DFT results

We ran rev-vdW-DF2 on GeO8Si3 [Cmmm, #65] (+0.8% isotropic strain within the (001) plane) and found that its electron band mass is 0.41 m_0.